Simulation summary

compound	space group	system	functional	mean distance from N to 4 Hf neighbours (for the defect's N) [Å]
monoclinic HfO₂	P2₁/c, monoclinic	nitrogen at the oxygen position (NO), charge -1, at a 4-fold site of O, C1 symmetry	HSE06 at r2SCAN's lattice	2.134